Simulation summary

With PET-OMat-S (machine-learned potential), we obtain for RhAl3S6 in R-3 (remark: without LO-TO splitting) a top zone-centre optical mode of 384 cm-1.

Calculations on chalcopyrite CuGaTe2 (uniaxially strained by +1% along [100]) with PBEsol (remark: without LO-TO splitting) yield a top zone-centre optical mode of 204 cm-1.

With LDA, we obtain for CuScSe2 in Pmm2 (pressure: 0.5 GPa) (remark: without LO-TO splitting) a top zone-centre optical mode of 317 cm-1.

Calculations on Sr4Se3Te in I4/mmm with PBEsol (remark: without LO-TO splitting) yield a top zone-centre optical mode of 168 cm-1.